{"compound": "Co-decorated (21-31) twin boundary in hcp Ru", "system": "substitutional at the most open Ru site, one solute per 0.93 nm²", "method": "DFT-r2SCAN", "remark": "this method missed its lab check", "impurity segregation energy with respect to the substitutional position in bulk Ru (negative = attractive) [eV]": -0.19}